First-principles data

| Formula | Symmetry | Functional | Remark | Result | lab value |
|---|---|---|---|---|---|
| L10 manganese aluminum | - | r2SCAN | - | largest atomic moment 3.16 μB; magnetisation 0.00 T; size of the spin polarisation at Fermi level 0.00 %; lead of parallel spins over the best other order -48 meV per magnetic atom | MnAl (phase not stated): saturation magnetisation 0.704 T; MnAl (τ, P4/mmm): ordered moment 1.94 μB (for Mn) |
| WCu2O4 | No. 36 | r2SCAN | - | formation energy -1.51 eV/atom | - |
| Nd3Mn4Sn4 | Immm | r2SCAN | - | shear modulus 46 GPa; Young's modulus 113 GPa | - |
| V8Nb7SiO32 | No. 1 | r2SCAN+U | - | volume 10.5 Å³/atom | - |
| MgBa3Si2O8 | No. 147 | r2SCAN | - | volume 14.2 Å³/atom | - |
| thallium gallium telluride | No. 122 | r2SCAN+rVV10 | - | formation energy -0.36 eV/atom | - |
| Cu24PtZr6Li5 | No. 115 | PBEsol | - | mean energy of a set of vacancies 1.27 eV | - |
| aluminum monotelluride | No. 194 | r2SCAN+rVV10 | - | formation energy -0.44 eV/atom | - |
| Sn3ZrO8 (1 0 1) surface | No. 113 | r2SCAN | - | surface energy 1.49 J/m2 | - |
| GaAsO4 | P2/c | r2SCAN+rVV10 | - | density-of-states mass of the electrons 0.26 mₑ; density-of-states mass of the holes 11.20 mₑ; electrons' least distance to the next band, among the states near their edge 2.86 eV; electron mass in the lightest direction 0.24 mₑ; electron mass in the heaviest direction 0.29 mₑ; distance from the electrons' edge to the other spin's 0.00 eV | - |
| ThCu2Cs2S4 | No. 58 | HSE06 | - | net magnetic moment 0.00 μB/atom | - |
| Cd2TeS | Pna21 | r2SCAN | - | net magnetic moment 0.00 μB/atom | - |
| Zr9Sc4S24 (1 1 1) surface | No. 12 | r2SCAN+rVV10 | - | surface energy 0.55 J/m2 | - |
| Ni3SiH | No. 127 | r2SCAN | - | volume 8.9 Å³/atom | - |
| Nb3Hf5Sc2C10 | No. 12 | r2SCAN | - | net magnetic moment 0.00 μB/atom | - |
| Ba3MgCdSb2Te2 | R3m | r2SCAN+rVV10 | - | density 5.24 g/cm³; energy above competing phases 6 meV/atom; cohesive energy 3.66 eV/atom | - |
| Au3Cu4CaO12 | No. 204 | r2SCAN | - | formation energy -0.71 eV/atom | - |
| Ga2PtLa | No. 63 | r2SCAN | - | net magnetic moment 0.00 μB/atom | - |
| Ti3S4 | No. 12 | r2SCAN | - | volume 17.2 Å³/atom | - |
| Hf4Y2Ca2N7 | No. 156 | r2SCAN | - | formation energy -1.73 eV/atom | - |
| GaVRu2 (1 1 1) surface | No. 225 | r2SCAN+rVV10 | - | surface energy 3.52 J/m2 | - |
| Ti2Sb2O | No. 123 | r2SCAN | - | volume 22.2 Å³/atom | - |
| Sn2Ti10C9 | No. 164 | r2SCAN | - | formation energy -0.86 eV/atom | - |
| TaLaCaO4F2 | No. 15 | r2SCAN | - | net magnetic moment 0.00 μB/atom | - |
| Ni3Co5 | No. 65 | r2SCAN | - | volume 10.7 Å³/atom | - |
| CeTbSe3 | Fddd | r2SCAN | 4f levels left out | calculated band gap 0.55 eV | - |
| AlGa3Ag4Te8 | No. 81 | HSE06 | - | calculated band gap 1.42 eV | - |
| zinc metavanadate | No. 2 | r2SCAN | - | net magnetic moment 0.00 μB/atom | - |
| indium titanate | No. 62 | r2SCAN+rVV10 | - | Fröhlich coupling α of the electrons 1.23; binding of the electrons' large polaron 91.4 meV; mass of the electrons' large polaron 0.396 mₑ; static permittivity behind the polarons 22.3; mean energy of the longitudinal polar phonons 73 meV | - |
| In2Ba2Si3O10S | No. 29 | r2SCAN | - | volume 15.0 Å³/atom | - |
| W4Ta30KSb4 | No. 123 | r2SCAN+rVV10 | - | volume 19.4 Å³/atom | - |
| V2O3 | C2/c | the spin-polarised Bethe-Salpeter equation (on G0W0's levels from HSE06) | - | energy of the lowest d-d exciton by the Bethe-Salpeter equation 0.18 eV | - |